When O segregated at the Σ7 (321)[-111] symmetric tilt grain boundary in fcc Rh (substituted for Rh where the boundary is most open, one solute atom per 0.81 nm² of grain boundary) is calculated with r²SCAN (remark: this method missed its lab check), the segregation energy from an interstitial site in bulk Rh (negative if bound) is -0.82 eV.
When interfacial B at coincident Rh(111)/TiN(001) (one solute atom per 1.00 nm², with TiN strained 2.4% and -0.8% to fit a 16:11 surface-cell match at 4.3° rotation) is calculated with RPBE (remark: not checked against measurements; an idealized interface, with no sites tried inside the TiN), the segregation energy from an interstitial site in bulk Rh (negative if bound) (most stable site) is -1.03 eV.
We ran r²SCAN on O segregant at the N-terminated Rh(111)/WC-type TaN(0001) coincidence interface (on the most loosely packed Rh site, 1.00 nm²/solute, 16:13 matched surface cells, rotated 13.9°, TaN strained by 1.5%/1.5%) (remark: not checked against measurements; an idealized interface, with no sites tried inside the TaN; the solute relaxes over 1 Å off that site) and found that its segregation energy from an interstitial site in bulk Rh (negative if bound) is 0.09 eV.